Simulation summary

sX-LDA run on Mg2Ga2S5 (space group P-3m1), +2% biaxial strain in the (0001) plane, other dimensions held finished: calculated band gap = 1.81 eV
r2SCAN meta-GGA run on LuNiGa5 (space group #123), +1.5% (001) biaxial strain finished: density of states within about 0.2 eV of the Fermi level = 0.342 states/eV per atom, energy relative to the unstrained cell = 3.858 meV/atom, mean in-plane stress, positive in tension = 2.491 GPa
DFT (PBEsol) run on BaSrCuO2F2 (space group #63) finished: formation energy = -2.62 eV/atom
HSE06 hybrid DFT run on GeTiO4 (space group #5) finished: calculated smallest direct gap = 5.995 eV
DD-r²SCANH run on CsPo (space group #55), +1% (001) biaxial strain finished: calculated smallest direct gap = 1.716 eV
WC run on Hg2Mg3S4Se (space group #160) (remark: doubtful: it includes the strain energy of another functional's geometry) finished: formation energy = -0.92 eV/atom
DFT (PBEsol) run on YAP (yttrium monoaluminate), +3% biaxial strain in (100), no Poisson relaxation finished: hole mass (harmonic mean over directions) = 1.016 m_e, energy relative to the unstrained cell = 25.73 meV/atom, mean in-plane stress, positive in tension = 12.81 GPa
r2SCAN meta-GGA run on Sc2InGa2N5 (space group #160) finished: formation energy = -0.91 eV/atom